{"formula": "bare θ-TaN(0001), ending in Ta", "case": "surface Ta atom (bonded to 6 N; 2.9 Å below the surface's top heavy atom; one of 12 alike)", "xc": "RPBE ΔSCF on r²SCAN+rVV10 geometries", "remark": "its lab check passed, but had no case like this; its calibration, in a metal, may not carry over", "Ta 4f7/2 core-level binding energy (CLBE, Fermi-level reference, aligned to one measured peak) [eV]": 23.20}